(1 0 0)-oriented Ag1 Cu1 La2 surface (space group No. 31), 7.0 Å thin film | r2SCAN+SOC | density of states within about 0.2 eV of the Fermi energy: 0.990 states/eV per atom